Computed values

Sr4GeS5 (I4), pressure: 2 GPa by TM => calculated E_gap 2.2 eV